Calculated properties

## GaAgGeSe4 in I-4
r²SCAN+rVV10 results
net magnetic moment μ: 0.00 μ_B/atom